Calculated properties

With HSEsol, we obtain for Br4 Cs2 Ge1 I2 [P4/mmm] a calculated band gap with SOC of 0.59 eV and an energy above the convex hull of competing phases of 20 meV/atom.
Calculations on ordered Na0.75Li0.25ReO4 [P2/m] with HSE06 yield a calculated band gap with SOC of 5.94 eV, a density ρ of 4.51 g/cm³ and an energy above the convex hull of competing phases of 10 meV/atom.
Calculations on Na1 Sb1 Se1 Te1 [P2_12_12_1] (gap: HSE06, wavelength: 589, thickness: 500) with HSE06 (with r²SCAN's spin-orbit coupling added) yield a calculated band gap with SOC of 0.78 eV and a calculated offset of the smallest direct gap above the band gap in the presence of spin-orbit interaction of 0.01 eV.
With r²SCANh, we obtain for K4 Lu9 Na3 O18 Tl2 [C2/m] a calculated band gap with SOC of 3.76 eV, a density ρ of 7.85 g/cm³ and an energy above the convex hull of competing phases of 31 meV/atom.